DFT results

Crystal; Space group; Functional; Result
CaLaAg; I4mm; hybrid DFT (HSE06); calculated band gap 0.00 eV
Co5NiAl6; Cmmm; DFT (PBEsol); density of states within about 0.4 eV of the Fermi energy 0.562 states/eV per atom